First-principles data

With PBE, we obtain for ZrNbMoN3 [P21/m] a calculated E_gap of 0.00 eV.
Calculations on TiAgAl₂ [P4/mmm, No. 123] with SevenNet-0 (machine-learned potential) yield a bulk modulus B_0 of 88 GPa.